DFT results

CaZnSe2 (R-3m); WC; wavenumber of the lowest-lying optical phonon at the Brillouin zone centre (negative if imaginary): 110.9 1/cm
C4S6 (P21/c); r2SCAN+D3(BJ) (remark: without LO-TO splitting); ω_max(Γ): 1434 1/cm
Ag1 Ba1 Ir1 Ni1 (#160); MACE-MPA-0 (machine-learned potential); average volume per atom: 23.5 A^3/atom
P1 Pd1 Sc1 (#216); r2SCAN; hole effective mass mh* harmonically averaged over directions: 0.216 m_0
As1 Cl2 I1 Zn3 (#6), on the lattice of Zn3PCl2I; PBEsol (remark: doubtful); average electronic part of the relative permittivity: 5.388; long-wavelength refractive index n∞ averaged over polarisation directions: 2.321
Mo1 Si1 Ta1 (#69); r2SCAN+SOC; computed band gap: 0.00 eV
Hf1 Ta2 W5 (#115); SevenNet-l3i5 (machine-learned potential); compression modulus: 260 GPa
Au2 Mg1 Sn1 Sr1 (#119); PBEsol (remark: without LO-TO splitting); ω_max(Γ): 228 1/cm